Calculations on TiMoC2 (P63/mmc) with r²SCAN yield a bulk modulus B of 317 GPa.
Calculations on ZnFeO2 (Fdd2) with r²SCAN+U yield a bulk modulus B of 133 GPa.
With r²SCAN, we obtain for monoclinic Fe₃Sn₆Ge (#12) a bulk modulus B of 53 GPa.
With r²SCAN, we obtain for orthorhombic SiO₂ (#61) a bulk modulus B of 291 GPa. Experiment gives SiO2 (amorphous, fused quartz) a bulk modulus of 36.5 GPa.
Calculations on Fe4F13 (R3) with r²SCAN+U yield a bulk modulus B of 24 GPa.
With r²SCAN, we obtain for tetragonal LiMnPt (#123) a bulk modulus B of 81 GPa.
With r²SCAN, we obtain for hexagonal Ta₂MoFe₆ (#187) a bulk modulus B of 195 GPa.
Calculations on rhombohedral FeVO₃ (#148) with r²SCAN+U yield a bulk modulus B of 218 GPa.
With r²SCAN, we obtain for cubic FePtAl₂ (#225) a bulk modulus B of 156 GPa.
With r²SCAN, we obtain for orthorhombic NbV₅AuSn (#25) a bulk modulus B of 139 GPa.
With r²SCAN, we obtain for rhombohedral Ca₄NiIr₃O₁₄ (#166) a bulk modulus B of 157 GPa.
With r²SCAN+rVV10, we obtain for tetragonal In₂SbAs (#115) a bulk modulus B of 52 GPa.
With r²SCAN, we obtain for trigonal YSnRuO₆ (#163) a bulk modulus B of 158 GPa.
Calculations on MnCo2B4 (Immm) with r²SCAN yield a bulk modulus B of 265 GPa.
Calculations on CdGeN2 (P41212) with r²SCAN+rVV10 yield a bulk modulus B of 159 GPa.
Calculations on tetragonal Ga₂TeSe₂ (#109) with r²SCAN+rVV10 yield a bulk modulus B of 28 GPa.
Calculations on monoclinic Ca₅Fe₂N₆ (#15) with r²SCAN yield a bulk modulus B of 93 GPa.
Calculations on tetragonal GdTi₄Fe₅ (#123) with r²SCAN yield a bulk modulus B of 96 GPa.
Calculations on hexagonal Rb₃S₂F (#176) with r²SCAN+rVV10 yield a bulk modulus B of 22 GPa.
Calculations on orthorhombic Ti₇Ni₄SiB₁₂ (#47) with r²SCAN yield a bulk modulus B of 238 GPa.
With r²SCAN, we obtain for triclinic Sc₃Zr₃Si₂P₄S₂₄Cl (#1) a bulk modulus B of 12 GPa.
Calculations on Co2Fe6VO8(PO4)3 (Pm) with r²SCAN+U yield a bulk modulus B of 139 GPa.
Calculations on monoclinic NiFe₃O₅F (#4) with r²SCAN+U yield a bulk modulus B of 193 GPa.
Calculations on orthorhombic NaMnVO₄ (#62) with r²SCAN+U+rVV10 yield a bulk modulus B of 91 GPa.
With r²SCAN+rVV10, we obtain for orthorhombic PdAuIn₂ (#63) a bulk modulus B of 111 GPa.
Calculations on Bi3V16O32 (P1) with r²SCAN+U yield a bulk modulus B of 151 GPa.
With r²SCAN, we obtain for tetragonal Nb₂Fe (#123) a bulk modulus B of 166 GPa.
With r²SCAN+rVV10, we obtain for CuAu-type NaBi a bulk modulus B of 34 GPa.
Calculations on monoclinic Fe₆H (#12) with r²SCAN yield a bulk modulus B of 170 GPa.
With r²SCAN, we obtain for orthorhombic Cs₂Ca₅ClF₁₁ (#65) a bulk modulus B of 54 GPa.
Calculations on triclinic C₁₄H₆N₆Se (#2) with r²SCAN+D4 yield a bulk modulus B of 16 GPa.
Calculations on rhombohedral Na₂NiIn₂O₅ (#160) with r²SCAN+U yield a bulk modulus B of 114 GPa.